Computed values

PBEsol on HSE06 geometries run on α-gallium mononitride, V_N-As_N, charge 0, spin 1/2, about Cs symmetry, nucleus: Ga with 3 N at 1.94 to 1.99 Å, with the most spin, mean of 2 alike (remark: the isotropic part lacks core polarization) finished: isotropic ⁶⁹Ga hyperfine coupling a = 733 MHz, axial ⁶⁹Ga hyperfine coupling b (A∥ = a + 2b) = 32.4 MHz